1. AgFO2 in Cmcm, no. 63: r2SCAN+rVV10 shifted to the HSE06 gap n_∞ 2.06, high-frequency dielectric constant 4.22, real refractive index (589 nm) 2.40, long-wavelength birefringence 0.213, birefringence at a wavelength of 589 nm 0.251, photon energy hν at the 1 per micron onset of direct absorption 2.37 eV
2. CrCs2PdS4 in Fddd, no. 70: r2SCAN+rVV10 shifted to the HSE06 gap n_∞ 2.67, high-frequency dielectric constant 7.14, real refractive index (589 nm) 3.09, long-wavelength birefringence 0.520, birefringence at a wavelength of 589 nm 1.596, photon energy hν at the 1 per micron onset of direct absorption 1.17 eV